crystal & space group & case & functional & remark & γ_surf [J/m²] \\
\hline
Y2NbC2 (01-13) & P-3m1 & - & r²SCAN+rVV10 & - & 1.32 \\
CaGeN2 & Pna21 & (110) surface & r2SCAN & may be polar & 1.49 \\